Simulation summary

Formula; Symmetry; Case; Functional; Remark; CBM effective mass [m0]
ordered Cs0.5Rb0.5AuO; Immm, orthorhombic; -; PBEsol; -; 0.32
HfSHBr; R3m; sheet, 2 layers; HSE06+D3; doubtful: the result may have an error that comes from the set-up or the analysis; 2.29
MgBeC; F-43m; -; WC; -; 0.28
SnSSe; P6_3mc, hexagonal; 2D form, 2 monolayers; r2SCAN+D3(BJ); -; 0.34
CaTlTeI; R3m, rhombohedral; -; LDA; doubtful; 0.94
ordered Al1.5Ga2.5C3; Pm, monoclinic; -; HLE16; -; 0.26
K2SrZn2S4; C2/m, monoclinic; -; PBEsol; -; 0.28
Sc3BiS6; P2_1/m, monoclinic; -; r2SCAN; -; 1.20
Ca2MgS3; Immm; -; r2SCAN; doubtful; 0.44
CdMg3Zn2O6; Cm, monoclinic; -; r2SCAN; -; 0.29
ordered SrTe2.5Se0.5; Cmm2, orthorhombic; -; r2SCAN+rVV10; doubtful; 0.28
Sr2La3ScSn2O12; R3, rhombohedral; -; r2SCAN; -; 0.60
ordered Sn0.25Ge0.75Se0.75Te0.125S0.125; Imm2, orthorhombic; -; BEEF-vdW; -; 0.89
Cd6S2SeTe3; Cm, monoclinic; -; OFR2; -; 0.09
BaPb4Te2S3; Imm2, orthorhombic; -; r2SCAN; -; 0.25
BaCaMo2O8; I-4; -; PBEsol; doubtful; 2.23